Simulation summary

At the PBEsol level, the (010) surface of orthorhombic AgInTiS3 (Cmcm) (22.7 Å film) shows a work function of 4.40 eV.

According to r²SCAN+rVV10, a neutral Se-on-Mo antisite in W2MoSe2Te4 (P-6m2) (36-atom cell, from the pure elements) has a formation energy of 4.36 eV.

At the HSE06+D3(BJ) level, a neutral Sn-on-S antisite defect (site 2 of 4) in trigonal ZrSnPt2S8 (P-3m1) (36-atom cell, from the pure elements) (remark: doubtful: it includes the strain energy of another functional's geometry) shows a formation energy of 2.08 eV.

At the HSE06 level, the (10-10) surface of hexagonal TaAu5 (P-62m) (12.8 Å film) shows a density of states within about 0.2 eV of the Fermi level of 0.442 states/eV per atom.

At the r²SCAN+SOC level, a neutral missing S atom (site 1 of 5) in monoclinic Pb3Zn2S5 (Cm) (30-atom cell, from the pure elements) (remark: doubtful: it includes the strain energy of another functional's geometry) shows a formation energy of 3.57 eV.

At the SevenNet-0 (machine-learned potential) level, a neutral missing O atom in trigonal BaIrPtO6 (P312) (27-atom cell, from the pure elements) shows a formation energy of 1.88 eV.

According to PET-OMat-S (machine-learned potential), a W substitutional on Hf (site 2 of 4) in rhombohedral ordered Hf0.875Ti0.125C (R-3m) (1 in 21) has a substitution energy of 1.65 eV.

According to r2SCAN, CrCoPt2 (I4/mmm) (remark: not the ground state) has a lattice constant a of 3.850 Å, a lattice constant c of 7.458 Å, a density of 15.06 g/cm³, a mean distance to the nearest neighbour of 2.680 Å and a shortest distance between two atoms of 2.680 Å.